Computed values

Task: estimate the r2SCAN+rVV10 on rev-vdW-DF2 geometries result for an ordered monolayer of the alkene C8H7F9 (Si-H* + R-CH=CH2 → Si-CH2CH2R*, R = 1H,1H,2H,2H-perfluorohexyl) on Si(100)-(2×1):H with one H per dimer Si (areal density 3.38 nm⁻², 2-molecule supercell) (remark: this kind of calculation missed its lab check; such changes were mostly too negative).
Answer: vacuum level shift ΔE_vac on coating, excluding band bending 0.60 eV

Task: estimate the HSE06 on r2SCAN+rVV10 geometries result for cation-deficient wurtzite AlN with 2.08% of cation sites vacant to compensate Si on 6.25% of cation sites (0 GPa, one Al₄₄Si₃N₄₈ quasirandom supercell, lowest of the unconstrained ferroelectric switching paths found, 48 formula units).
Answer: calculated bandgap (at the transition state) 4.11 eV

Q: What does PBE0-D3(BJ)//ωB97X-D3(BJ) give for the gas-phase dissociation HfMe(NMe2)2 → Hf(NMe2)2 + CH3 (remark: not checked against measurements)?
A: The ΔE_diss(0 K) is 3.06 eV.

Task: estimate the r2SCAN+rVV10 result for the reaction AlMe2(OiPr) → AlMe(OiPr)* + Me* (AlMe2(OiPr) = isopropoxodimethylaluminium) at a full inhibitor layer of acetic acid (bound by AcOH → C2H3O2* + ½ H2; 6.7 per nm²), less one molecule per cell, on clean Cu(111) (1.48 nm² surface unit cell) (remark: not checked against measurements; an unconfirmed saddle; the inhibitors move aside, over an unknown barrier).
Answer: TS energy relative to separated reactants -0.51 eV, activation energy from the adsorbed state 0.85 eV and inhibitor-induced shift in transition-state energy (inhibited minus uninhibited surface, each at its best site) 0.73 eV

Q: What does r2SCAN give for Zn-site-doped ZnO (P63mc, [In]/([In]+[Zn]) = 6.25%, N_In = 2.6×10²¹ cm⁻³) (periodic dopants in charge state q = 0, undoped lattice parameters from r2SCAN, w/o SOC) (remark: not checked against measurements)?
A: The doping-induced shift of the lowest sublevel of the split valence band edge is -0.558 eV, the spectral weight w of the lowest-lying state split from the VB edge is 8 %, the doping-induced shift of the second-lowest VBM-derived level is -0.017 eV and the spectral weight of the second-lowest VBM-derived level is 85 %.

Task: estimate the HSE06 ΔSCF on r2SCAN+rVV10 geometries result for a Si atom (in C6H19N2Si, which has no bond to the surface; bonded to 2 N and 2 C) of reacted SiMe2(NMe2)2 (turned into C6H19N2Si (with H from the slab, with no bond to the surface)) on surface-hydroxylated anatase TiO₂(001) (4.7 OH_t/nm²) (coverage = 0.78/nm2) (remark: its lab check passed, but had no case like this; the real surface's full reconstruction is left out; other products may be lower).
Answer: Si 2p3/2 core ionization energy (relative to the vacuum level of the surface with no adsorbate, calibrated using one experimental peak) 107.51 eV

Q: What does r2SCAN give for an O atom (bonded to 2 In and 1 Zn; 2.97 Å from the defect) at interstitial H (charge -1; as a hydroxyl; nearest metals Zn at 2.4 Å, In at 2.6 Å, Zn at 2.6 Å, In at 2.7 Å and Zn at 2.9 Å) in amorphous multicomponent oxide with In, Ga and Zn cations in a mole ratio of 5:1:3 (remark: such values missed their lab check; a learned potential made the glass; it may ionize in a larger cell; metals trap two of the electrons, and in HSE06 such forms are almost never as stable as charge +1; includes a lasting rearrangement of the glass)?
A: The electric quadrupole coupling constant C_Q of the O-17 nucleus is 4.86 MHz and the quadrupolar asymmetry parameter η_Q is 0.68.

Task: estimate the transition-state theory on rev-vdW-DF2//r2SCAN+rVV10 (no better than guessing on published processes) result for the initial uptake of tricarbonyl(trimethylenemethane)ruthenium after the inhibitor ethanol (100 Pa; a full layer wherever it stays) on bare TiN(100) versus amorphous SiO2 with 4.1 OH per nm² (precursor at 10 Pa) (remark: this method missed its lab check on sticking probabilities; first steps on ideal surfaces, not a film's selectivity; one patch of a glass that a learned potential made; the reference surface relaxed to a lower form; the slab has a lower form; this approach missed its lab check on selectivity; uptake on TiN(100) may be too low).
Answer: log10 of the uptake rate ratio, TiN(100) versus SiO₂, 150 °C -23.7